First-principles data

stibnite S₃Sb₂ by r2SCAN+rVV10 -> energy to create one sulfur vacancy on a crystal facet 1.35 eV